We ran PET-MAD-S 1.6 (machine-learned potential) on Sr2PdH4 (No. 139) (remark: without LO-TO splitting) and found that its highest Γ-point phonon frequency is 1717 cm^-1.

When Lu2Cu2SrPbTe6 (No. 38) is calculated with PBEsol (remark: without LO-TO splitting), the highest Γ-point phonon frequency is 157 cm^-1.